First-principles data

With r2SCAN, at 300 K with vibrations, we obtain for the hafnium rhodium platinum boride Hf$_{2}$Rh$_{5}$PtB (I4mm) an equilibrium volume at 300 K (r2SCAN + phonons) of 14.45 A^3/atom.
Calculations on the zirconium tungsten nitride ZrW$_{2}$N$_{4}$ (Pbcn) with r2SCAN, at 300 K with vibrations yield an equilibrium volume at 300 K (r2SCAN + phonons) of 11.44 A^3/atom.
Calculations on KNa$_{4}$Ca$_{4}$(AsO$_{4}$)$_{4}$F (I$\bar{4}$) with r2SCAN, at 300 K with vibrations yield an equilibrium volume at 300 K (r2SCAN + phonons) of 13.63 A^3/atom.
With r2SCAN, at 300 K with vibrations, we obtain for LuAlO$_{3}$ perovskite an equilibrium volume at 300 K (r2SCAN + phonons) of 10.03 A^3/atom.
Calculations on the magnesium zirconium oxide MgZrO$_{3}$ (R3c) with r2SCAN, at 300 K with vibrations yield an equilibrium volume at 300 K (r2SCAN + phonons) of 11.63 A^3/atom.
Calculations on intermetallic V$_{4}$Mn$_{3}$Al (R3m) with r2SCAN, at 300 K with vibrations yield an equilibrium volume at 300 K (r2SCAN + phonons) of 13.42 A^3/atom.
Calculations on NiGe$_{2}$O$_{6}$ (P4$_{2}$/mnm) with r2SCAN, at 300 K with vibrations yield an equilibrium volume at 300 K (r2SCAN + phonons) of 9.20 A^3/atom.
Calculations on BeBO$_{3}$ (P2$_{1}$/c) with r2SCAN, at 300 K with vibrations yield an equilibrium volume at 300 K (r2SCAN + phonons) of 10.63 A^3/atom.